Computed values

At the LAK on r2SCAN geometries level, an O atom (bonded to 1 In, 1 Ga and 1 Zn; 3.08 Å from the defect) at interstitial H (charge +1; as a hydroxyl; nearest metals Ga at 2.4 Å, In at 2.7 Å, Ga at 2.8 Å, Zn at 2.9 Å and Ga at 2.9 Å) in low-density a-InGaZnO4 model with ρ = 5.53 g·cm⁻³ (remark: such values missed their lab check; a learned potential made the glass) shows a quadrupole coupling C_Q of ¹⁷O of 4.71 MHz. According to HSE06 on r2SCAN geometries, an O atom (bonded to 4 In; 2.94 Å from the defect) (the higher in coupling of 2 such) at interstitial H (charge +1; as a hydroxyl; nearest metals In at 2.5 Å, In at 2.6 Å, In at 2.8 Å, Ga at 3.1 Å and In at 3.1 Å) in a-InGaZnO (In:Ga:Zn = 4:1:1) (remark: such values missed their lab check; a learned potential made the glass; the sign means little, as η is near 1) has a quadrupole coupling C_Q of ¹⁷O of 2.83 MHz. At the r2SCAN level, an O atom (bonded to 3 In at 2.06 to 2.17 Å) in amorphous In-Ga-Zn oxide (In:Ga:Zn = 5:1:3) (defect-free, quenched sample 1) (remark: such values missed their lab check; a learned potential made the glass; the sign means little, as η is near 1) shows a quadrupole coupling C_Q of ¹⁷O of 3.44 MHz and a field-gradient asymmetry η of 0.93. According to LAK on r2SCAN geometries, an O atom (bonded to 3 Ga; 2.60 Å from the defect) at an O vacancy holding one H (charge +1; as H on metal; the missing O was bonded to 2 Ga and 1 Zn; nearest metals Ga at 1.9 Å, Ga at 2.0 Å, Ga at 3.2 Å, Ga at 3.3 Å and Zn at 3.5 Å) in a-GaZnO (Ga:Zn = 5:1) (remark: such values missed their lab check; a learned potential made the glass) has a quadrupole coupling C_Q of ¹⁷O of 5.39 MHz. At the r2SCAN level, an O atom (bonded to 2 Ga and 2 Zn; 2.54 Å from the defect) at an O vacancy holding one H (charge -1; as H on metal; the missing O was bonded to 3 Ga and 1 Zn; nearest metals Ga at 2.0 Å, Ga at 2.2 Å, Ga at 2.4 Å, Zn at 2.4 Å and Ga at 3.0 Å) in amorphous In-Ga-Zn oxide (In:Ga:Zn = 1:3:2) (remark: such values missed their lab check; a learned potential made the glass; it may ionize in a larger cell; metals trap two of the electrons, and in HSE06 such forms are almost never as stable as charge +1; includes a lasting rearrangement of the glass) shows a quadrupole coupling C_Q of ¹⁷O of 4.42 MHz and a field-gradient asymmetry η of 0.27. At the LAK on r2SCAN geometries level, an O atom (bonded to 2 Ga and 1 Zn at 1.82 to 1.97 Å) in a-InGaZnO (In:Ga:Zn = 1:4:1) (pristine structure from quench run 2) (remark: such values missed their lab check; a learned potential made the glass) shows a quadrupole coupling C_Q of ¹⁷O of 4.61 MHz. According to r2SCAN, an O atom (bonded to 4 In; 2.86 Å from the defect) at interstitial H (charge -1; as H on metal; nearest metals Ga at 1.9 Å, In at 2.0 Å, Zn at 2.5 Å, In at 3.0 Å and In at 3.1 Å) in a-InGaZnO (In:Ga:Zn = 2:1:1) (remark: such values missed their lab check; a learned potential made the glass; usually not the lowest form at this charge) has a quadrupole coupling C_Q of ¹⁷O of 2.24 MHz and a field-gradient asymmetry η of 0.72. According to r2SCAN with semicore states, an O atom (bonded to 1 In, 1 Ga and 1 Zn at 1.83 to 2.12 Å) in a-InGaZnO (In:Ga:Zn = 1:3:6) (pristine structure from quench run 2) (remark: such values missed their lab check; a learned potential made the glass) has a quadrupole coupling C_Q of ¹⁷O of 4.05 MHz.